Calculated properties

## AlTa2 (P63/mmc, No. 194)
r2SCAN results
average volume per atom: 17.0 Å3/atom

## BeCl3Cs (Cmc21, No. 36)
r2SCAN results
calculated band gap: 6.27 eV

## CuInPtSc (F-43m, No. 216), fixed ScPtPdIn cell
r2SCAN results
calculated band gap: 0.00 eV

## Mg2CdZn3S6 (P3m1)
HSEsol results
calculated direct band gap: 1.810 eV

## MgTe2Zn (R3m, No. 160)
HSE06 results
calculated band gap: 2.26 eV

## B2BaHfO6 (R-3, No. 148), [11-20] axis strained uniaxially by -1%
rev-vdW-DF2 results
calculated band gap: 4.92 eV

## Li2RuSc3 (P4/mmm, No. 123)
PBEsol+DMFT results
largest long-lived d-shell local moment in the paramagnetic state: 0.044 μB
maximum equal-time d-shell moment: 1.441 μB
quasiparticle mass enhancement: 1.005

## Na2SiS3 (Cmc21), on the lattice of Ag2SiS3
r2SCAN results
mean nearest-neighbour (NN) spacing: 2.229 Å
average distance from the Na site to its 4 nearest neighbors: 2.590 Å

## Ti3NbCN3 (P4/mmm)
r2SCAN results
calculated density: 6.044 g cm⁻³
mean nearest-neighbour (NN) spacing: 2.151 Å
length of lattice vector a: 4.302 Å
c-axis length: 4.312 Å
average distance from the Nb site to its 6 nearest neighbors: 2.153 Å

## AlGaMg (Imma, No. 74)
r2SCAN-L results
electronic DOS in a window of about ±0.2 eV centered on the Fermi energy: 0.358 states/eV per atom

## BaCa2S3 (Immm, No. 71)
BLYP results
average volume per atom: 29.1 Å3/atom

## metallic silver (Fm-3m, No. 225), biaxial ε_∥ = +1.5%, (111) plane
HSEsol results
calculated band gap: 0.00 eV
lab value: unstrained Ag (Fm-3m): band gap 0 eV (a metal, no gap)

## In2NP (P3m1, No. 156), biaxial ε_∥ = +0.75%, (0001) plane
HSEsol results
energy relative to the unstrained structure: 1.235 meV atom⁻¹
avg. in-plane stress (+ = tension): 1.319 GPa

## GaIn2Na3O6 (P-31m, No. 162), [0001] axis strained uniaxially by -2%
PBEsol results
minimum optical phonon frequency ω_min at the Γ point (imaginary modes negative): 87.41 cm⁻¹
average ε_∞: 3.824
mean long-wavelength refractive index: 1.956
birefringence (n_e − n_o): -0.233

## MgZn3Si4As8 (P1)
HSE06 results
calculated band gap: 1.75 eV

## PdPtRb4Se4 (C2/m, No. 12)
WC results
remark: doubtful
harmonic mean of the directional hole effective masses: 1.465 m₀